First-principles data

hexagonal WSi2 in P6222, +2% uniaxial strain along [0001], other dimensions held by DFT (PBEsol) -> median energy of optical excitations 3.038 eV, strain energy per atom 6.783 meV/atom, applied uniaxial stress (σ > 0 for tension) 7.986 GPa
ordered Sn0.5Ge0.5O in Pc, +1% biaxial strain in the (010) plane by mBJ -> median energy of optical excitations 5.079 eV
Sr2Ca2Bi2Se in I4/mmm, at 2 GPa by OFR2 -> median energy of optical excitations 2.933 eV
Al3B3N3SbP2 in P31m by TASK -> median energy of optical excitations 6.380 eV
Li2AgF3 in P-3m1, at 1.5 GPa by DFT-LDA -> median energy of optical excitations 8.356 eV
NiN4H6O4 in C2/m by r²SCAN+rVV10 -> median energy of optical excitations 6.063 eV
ZnN4H8Cl2 in C2/m by r2SCAN meta-GGA -> median energy of optical excitations 10.74 eV
Sr4TaSbN2O6 in Amm2 by r2SCAN meta-GGA -> median energy of optical excitations 8.406 eV
K3SF in Pm-3m by G0W0+BSE -> median energy of optical excitations 6.520 eV
Ca4GaTaO8 in Cmmm by r2SCAN meta-GGA -> median energy of optical excitations 8.676 eV
K2SI3Br3 in Fmm2 by mTASK -> median energy of optical excitations 3.205 eV
YCl3 in Pmmn by rev-vdW-DF2 -> median energy of optical excitations 7.990 eV
anatase TiO2 in I4_1/amd by DFT (PBEsol) -> median energy of optical excitations 5.372 eV
AlHf2NbO8 in I-4m2, -2.4% biaxial strain in the (001) plane by SCAN -> median energy of optical excitations 8.780 eV
Na2LiSbSe4 in I-4 by HSE06+BSE -> median energy of optical excitations 5.273 eV
K2TiBr4I2 in C2/m by MVS -> median energy of optical excitations 5.748 eV
ScAl6GaN8 in P3m1, +3.6% uniaxial strain along [0001] by r2SCAN meta-GGA -> median energy of optical excitations 8.499 eV, strain energy per atom 14.05 meV/atom, applied uniaxial stress (σ > 0 for tension) 11.78 GPa
Ga2AlN2P in Imm2, +1% biaxial strain in the (010) plane by r2SCAN meta-GGA -> median energy of optical excitations 6.262 eV, strain energy per atom 2.460 meV/atom, average in-plane stress (tensile positive) 2.906 GPa
SrPdH6 in R-3m, on the lattice of SrNiH6 by DFT (PBEsol) -> median energy of optical excitations 4.075 eV
MgTe in P42/mnm, -1% uniaxial strain along [100] by r2SCAN meta-GGA -> median energy of optical excitations 5.647 eV, strain energy per atom -0.063 meV/atom, applied uniaxial stress (σ > 0 for tension) 0.010 GPa
PbS in Cmcm by RS-DDH -> median energy of optical excitations 3.694 eV
high-temperature BaSiO3, -1.2% biaxial strain in the (001) plane by r2SCAN meta-GGA -> median energy of optical excitations 12.02 eV, strain energy per atom 2.322 meV/atom, average in-plane stress (tensile positive) -1.702 GPa
As4Se2S3 in C2/c, -1.2% uniaxial strain along [100] by MGGAC -> median energy of optical excitations 4.883 eV
Tl2SnH5F in I4mm by optPBE-vdW -> median energy of optical excitations 5.371 eV